Simulation summary

[transition-state theory on CCSD(T)//PBE0-D3(BJ)] the gas-phase reaction Rh(Me-amd)(CO)2 + NH3 → Rh(NH2)(CO)2 + HMe-amd, Me-amd: N,N'-dimethylacetamidinato (remark: not checked against measurements; the saddle lies below the separated products; the reactants first form a complex; the barrier from the reactants' complex may be much higher): base-10 logarithm of the per-molecule reaction rate in s⁻¹ at 200 °C and p(co-reactant) = 100 Pa = -6.7, base-10 logarithm of the per-molecule reaction rate in s⁻¹ at 300 °C and p(co-reactant) = 100 Pa = -3.9, base-10 logarithm of the per-molecule reaction rate in s⁻¹ at 400 °C and p(co-reactant) = 100 Pa = -2.0
[rev-vdW-DF2] scission of surface-bound CHOH into surface-bound CH and OH on Ru(10-15) (remark: not checked against measurements): Δ_rE for separately adsorbed species = -1.47 eV
[r2SCAN+rVV10 with HSE06 band edges + a hydrogenic model with r2SCAN's band mass] zinc-blende InSb, point defect B_Sb (remark: an unsure finite-size correction; spin-orbit coupling matters here, and is left out; this method missed its lab check): acceptor ionization energy (-1/0) = 0.02 eV, (-1/0) acceptor level below the conduction band = 0.34 eV, (-2/-1) double acceptor level above the valence band = 0.07 eV, (-2/-1) double acceptor level below the conduction band = 0.29 eV
[RPBE on rescaled rev-vdW-DF2 geometries] single Sb dopant replacing a host atom 3.9 Å under the Pd(100) surface (remark: the same calculation in rev-vdW-DF2 missed its lab check on pure metals): ΔE for host + SbH3(g) → host with Sb in place of one Pd + 3/2 H2(g) + Pd(s) = -2.94 eV
[DD-PBE0] self-trapped holes (a peroxide at charge +2) in amorphous In-Ga oxide (In:Ga = 2:1), on atoms within a few Å of an O site at the top of the valence band, originally bonded to Ga at 1.81 Å, In at 2.08 Å, In at 2.14 Å, Fermi level at the conduction band minimum, against the perfect film (remark: a learned potential made the glass; not checked against measurements, and a related check on crystals missed; one site in one model): formation energy of the defect in the +2 charge state = 2.94 eV
[r2SCAN+rVV10//rev-vdW-DF2] Pt(CH3) on the Si-terminated PtSi(011) surface (axes b < a < c) (remark: the same calculation in rev-vdW-DF2 missed its lab check): energy of formation from Pt(s), CH4(g) and H2(g) = 0.39 eV
[r2SCAN with semicore states] amorphous Ga2O3, Ga atom (bonded to 4 O at 1.82 to 1.87 Å) (the 2nd highest in coupling of 3 such), defect-free, quenched sample 2 (remark: such values missed their lab check; a learned potential made the glass): gallium-71 quadrupolar coupling C_Q = -14.9 MHz
[LC-ωPBE-D3(BJ)/SMD//B3LYP-D4 with no outer waters] aqueous conversion of [B(HO2)2(OH)2]⁻ (tetrahedral, singlet, ligand bound by 2 O, protonated at O ×2) to [B(HO2)(O2)(OH)]⁻ (tetrahedral, singlet, ligand bound by 3 O, protonated at O), balanced by liquid water; ligand, in any protonation state: peroxide (remark: not checked against measurements): standard Gibbs free energy change at 25 °C = 21.9 kJ/mol
[ωB97X-D3(BJ)] the transition state of the gas-phase reaction CH3CH2SH + cyclo[OSiH2OSiH2OSiH2OSiH2] → CH3CH2SSiH2OSiH2OSiH2OSiH2OH, singlet path; second reactant: a molecular model of a siloxane ring of four Si; surface modeled: silica: bond-forming Si···S distance = 2.42 angstrom, forming-bond Si-S Mayer BO = 0.72
[r2SCAN+rVV10//rev-vdW-DF2] the reaction AlH(Me-amd)* → AlH* + Me-amd* on Al-terminated θ-CuAl2(001), Me-amd: N,N'-dimethylacetamidinate (remark: this method puts whole depositions too far uphill): Δ_rE for separately adsorbed species = 0.00 eV
[rev-vdW-DF2//r2SCAN+rVV10] clean Si(001)-2×1, with its top layer of Ge, reaction SiH4(g) → SiH3* + H* (dissociative adsorption) at the two atoms of one dimer (bare Ge and bare Ge), 2.36 nm² cell (remark: r2SCAN+rVV10 missed its lab check on barriers): activation barrier relative to the adsorbed state = 0.67 eV, TS energy vs. separated reactants = 0.37 eV, activation energy of the reverse reaction = 1.65 eV, effective energy barrier (largest climb from any state to any later state on the path) = 0.67 eV
[HSE06] quartz (SiO2) (space group P3221, trigonal), point defect Ag_i, charge +2, spin 1/2, about C2 symmetry, nucleus: O with 2 Si at 1.63 to 1.66 Å and 1 Ag at 2.50 Å, 2.5 Å from the atom with the most spin, mean of 2 alike: principal component of A(¹⁷O) with the smallest absolute value = -10.0 MHz, ¹⁷O A-tensor eigenvalue of intermediate magnitude = -10.1 MHz, ¹⁷O A-tensor eigenvalue of largest magnitude = -24.1 MHz, core-polarization contribution to the ¹⁷O isotropic hyperfine coupling constant = 3.42 MHz
[a collision-limit estimate on ωB97M(2)//PBE0-D3(BJ)] the gas-phase reaction TeMe(OiPr) → TeMe + OiPr (remark: not checked against measurements; spin-orbit coupling is treated only roughly): log10 of the upper limit to the high-pressure-limit rate constant (s⁻¹) at 200 °C = -6.4, log10 of the upper limit to the high-pressure-limit rate constant (s⁻¹) at 300 °C = -2.0, log10 of the upper limit to the high-pressure-limit rate constant (s⁻¹) at 400 °C = 1.0
[HSE06 (relaxed in HSE06)] interstitial O2 in amorphous In-Zn-O (In:Zn = 1:3), averaged over sites neighbouring voids (remark: a learned potential made the glass; not checked against measurements, and a related check on crystals missed): defect correlation energy U_eff = 0.42 eV
[LAK on r2SCAN geometries] amorphous In-Ga oxide (In:Ga = 3:1), H atom (neighbours Ga at 1.61 Å (which has 3 O), In at 1.87 Å (4 O); nearest O at 2.70 and 2.80 Å) at an O vacancy holding two H (charge +2; as one H on metal and a hydroxyl; the missing O was bonded to 1 In and 2 Ga; nearest metals In at 1.8 Å, Ga at 1.8 Å, Ga at 2.7 Å, Ga at 2.9 Å and Ga at 3.5 Å) (remark: such values missed their lab check, which had only other elements; a learned potential made the glass): ²H quadrupole coupling C_Q (eQV_zz/h) = 0.103 MHz, electric field gradient asymmetry parameter = 0.14
[optB88-vdW//rev-vdW-DF2] SiF adsorbed on Rh(211) (remark: the same calculation in rev-vdW-DF2 missed its lab check): E_form (ref. HF(g), SiH4(g), H2(g)) = -3.77 eV
[r2SCAN+rVV10] Ni(100) surface carrying 1.0 adsorbed hydrogen atoms per nm², with no termination before adsorption, reaction 1/2 H2(g) → H(surface), 0.96 nm² surface cell (remark: this method missed its lab check): mean ΔE_rxn from zero up to this coverage = -0.61 eV
[optB88-vdW//rev-vdW-DF2] CH2CHCH2 overlayer on Mo(111), surface cell area 1.2 nm²: ΔE_f per adsorbate at 5.8 nm^-2 vs. CH4(g) and H2(g), mean = 2.20 eV
[CCSD(T)//ωB97X-D3(BJ)] gaseous ReCl4, name: rhenium tetrachloride (remark: not checked against measurements): ionization energy without geometry relaxation = 8.76 eV, adiabatic ionisation energy = 8.28 eV, vertical first electron affinity = 2.62 eV, EA_ad = 3.67 eV, VDE of the anion = 4.47 eV
[PBEsol on r2SCAN+rVV10 geometries] freestanding rutile-type TiO2 (P42/mnm) nanosheet with (110) faces and a thickness of 2 cation layers, no adsorbates (remark: not checked against measurements; these methods wrongly put other TiO2 phases below rutile): energy difference ΔE relative to the bulk tetragonal rutile (P42/mnm) phase = 257.9 meV per cation
[r2SCAN + T-matrix and Boltzmann transport] 3C-SiC (space group F-43m), Zr on C's site, neutral, Zr relaxed off the site, like an interstitial beside a vacancy, 1e20 defects/cm³ (remark: this method missed its lab check): average phonon-defect scattering rate at 2 THz due to the mass difference only = 0.63 ns⁻¹, average phonon-defect scattering rate at 3 THz due to the mass difference only = 4.5 ns⁻¹, average phonon-defect scattering rate at 4 THz due to the mass difference only = 26 ns⁻¹, average phonon-defect scattering rate at 6 THz due to the mass difference only = 340 ns⁻¹, average phonon-defect scattering rate at 8 THz due to the mass difference only = 100 ns⁻¹, average phonon-defect scattering rate at 12 THz due to the mass difference only = 67 ns⁻¹
[B2GP-PLYP-D3(BJ)//ωB97X-D3(BJ)] ionizing electron–Ni(CO)(N2) collision producing Ni(N2) + CO⁺ + 2e in the gas phase (remark: not checked against measurements): thermodynamic energy threshold E_thr at 0 K = 16.65 eV
[RPBE//rev-vdW-DF2] cyclo[CCHCHCHCH] adsorbed on Si-terminated Mo3Si(110) (remark: the same calculation in rev-vdW-DF2 missed its lab check): E_form using CH4 gas and H2 gas as references = 6.80 eV
[r2SCAN + spin-orbit coupling + Boltzmann transport with a constant mean free path] zvyagintsevite (Pd3Pb), r2SCAN-relaxed structure (remark: the same calculation in r2SCAN missed its lab check): apparent carrier conc. n_Hall at 295 K (from magnitude of avg. R_H) = 0.0763 ×10²² cm⁻³, Hall mobility at 295 K divided by the mean free path in nm = 10.4 cm² V⁻¹ s⁻¹
[ωB97X-D3(BJ)] gaseous PH2Et, name: ethylphosphine: Hirshfeld charge on P = 0.04 e, Hirshfeld charge on each terminal H atom bonded to the central P = -0.01 e, q_Hirshfeld(Et) = -0.03 e
[transition-state theory on rev-vdW-DF2//r2SCAN+rVV10 (no better than guessing on published processes)] bare Mo(110) compared with AlN(0001) terminated on its top Al atoms by NH2 (three sites in four) and NH3 (one site in four), initial uptake of Mo(C6H6)2 with no inhibitor, precursor partial pressure 10 Pa (remark: this method missed its lab check on sticking probabilities; first steps on ideal surfaces, not a film's selectivity; this approach missed its lab check on selectivity; uptake on AlN is rough; uptake on Mo(110) may be too high): lg of the substrate-to-substrate uptake rate ratio, Mo(110) divided by AlN, T = 150 °C = 23.7, lg of the substrate-to-substrate uptake rate ratio, Mo(110) divided by AlN, T = 250 °C = 20.0, lg of the substrate-to-substrate uptake rate ratio, Mo(110) divided by AlN, T = 350 °C = 17.5
[one-shot HSE06 on r2SCAN+rVV10 orbitals and geometries] M-phase (P21/c) ZrO2 (-101) film with 8 layers of metal ions and vacuum on both sides, with 3 adsorbed NH3 per face in a 35 Å² surface unit cell (remark: this method missed its lab check; some molecules are loosely bound and turn easily; sensitive to the arrangement of H; the k-mesh can miss a band edge): depth of the bulk valence band maximum below the higher of the two surface vacuum levels = 5.60 eV, ionisation energy I from bulk E_v at the face with lower E_vac = 5.12 eV
[r2SCAN with a full core hole] underdense amorphous InGaZnO4 of density 5.53 g/cm³, O atom (neighbours Ga at 1.89 Å (which has 5 O), In at 2.08 Å (6 O), In at 2.20 Å (6 O)), quenched sample no. 1, free of defects, convolved with a 1 eV broadening function, energies calibrated on the observed peak of ZnO (remark: not checked against measurements; a learned potential made the glass): O K-edge XAS peak cross-section (1st of 3 peaks) = 0.94 Mb, O K-edge XANES peak height (absolute cross section, 2nd of 3 peaks) = 0.55 Mb, O K-edge XAS peak height (absolute cross section, 3rd of 3 peaks) = 0.45 Mb
[r²SCAN] wurtzite Al0.75Sc0.25N co-doped with Mg on 4.17% of cation sites and O on 4.17% of anion sites, σ = 0, monodomain, single SQS configuration, Al34Sc12Mg2N46O2 (remark: not checked against measurements): piezoelectric stress coefficient e33 = 2.26 C m⁻², piezoelectric stress coefficient e31 = -0.73 C m⁻², piezoelectric stress coefficient e15 = -0.27 C m⁻², piezoelectric stress constant e31,f of a clamped thin film = -1.93 C m⁻²
[r2SCAN+rVV10] polar orthorhombic (space group No. 29) HfO2 co-substituted with Y (6.25% of cation sites) and Sc (6.25% of cation sites) plus compensating O-site vacancies (3.12% of O sites), zero stress, one Hf28Y2Sc2O62 special quasirandom structure (SQS): average Bader charge of Y = 2.24 e, average Bader charge of Hf = 2.72 e, average Bader charge of Sc = 2.12 e, average Bader charge of O = -1.37 e
[RPBE//rev-vdW-DF2] the reaction Ti(N(CH3)2)2(NH3)Cl* → Ti(N(CH3)2)2(NH3)* + Cl* on N/Ti-terminated TiN(100): E_TS − E_IS, with the adsorbed reactant as initial state = 0.62 eV
[HSE06] interstitial O inside the layer in free-standing monolayer 2H-MoTe2: stable charge state at midgap Fermi level = 0.00 e, sole stable charge state = 0.00 e